DFT results

Within r2SCAN+rVV10, Sb2OSe2 in C2/m is found to have a Pugh's ratio B/G of 1.51, a longitudinal wave velocity of 3.12 km s⁻¹, a transverse speed of sound of 1.85 km s⁻¹, an average speed of sound of 2.04 km s⁻¹, a Debye temperature TD of 211 K and a glass limit of κ_lat of 0.46 W/(m·K).

Mn3Ta2Se8 in Pbam was studied in r²SCAN (remark: metallic, and in good metals electrons carry most of the heat), where its Pugh's ratio B/G equals 1.31, its longitudinal wave velocity equals 2.81 km s⁻¹, its transverse speed of sound equals 1.73 km s⁻¹, its average speed of sound equals 1.91 km s⁻¹, its Debye temperature TD equals 199 K and its glass limit of κ_lat equals 0.43 W/(m·K).

CsReBr4 in Pbca was studied in r2SCAN+rVV10, where its Pugh's ratio B/G equals 2.22, its longitudinal wave velocity equals 1.88 km s⁻¹, its transverse speed of sound equals 1.00 km s⁻¹, its average speed of sound equals 1.11 km s⁻¹, its Debye temperature TD equals 103 K and its glass limit of κ_lat equals 0.21 W/(m·K).

Within r²SCAN, Y5GeS5 in C2/m (remark: metallic, and in good metals electrons carry most of the heat) is found to have a Pugh's ratio B/G of 1.50, a longitudinal wave velocity of 5.71 km s⁻¹, a transverse speed of sound of 3.39 km s⁻¹, an average speed of sound of 3.76 km s⁻¹, a Debye temperature TD of 388 K and a glass limit of κ_lat of 0.84 W/(m·K).